Calculated properties

Calculations on Ru(dmbd)(CO)3 adsorbed on Al-terminated RuAl(100) precovered with 16.1 H per nm² (1.61 nm² cell, dmbd: 2,3-dimethylbutadiene) with rev-vdW-DF2 yield a closest Ru(ads)–Al(surf) contact of 2.84 Å, a closest C(ads)–Al(surf) contact of 2.05 Å, a closest O(ads)–Al(surf) contact of 1.96 Å, a d_max(Ru-C) within the adsorbate of 2.51 Å, a length of the longest C-C bond within the adsorbed species of 1.52 Å and a d_max(C-O) within the adsorbate of 1.21 Å.